Computed values

Pca2_1 HfO2 (010) slab in vacuum (6 cation layers), polar axis c, 2×1 cell, bare, doped with 1 La for Hf and 1 interstitial H per 53 Å² cell, dopants in the outermost cation layer at the face with the higher vacuum level before doping by r2SCAN+rVV10 (remark: not checked against measurements) => average effective coordination number of La 4.7, mean La bond distance 2.371 Å, mean Bader charge qB of lanthanum 2.18 e, minimum separation d_min between lanthanum and hydrogen atoms 3.25 Å, mean Δ(bond vector) far from dopants 0.01 Å